Calculated properties

DFT (PBEsol) run on Co4Ge3SiW2 (Amm2) finished: volume = 12.9 Å³/atom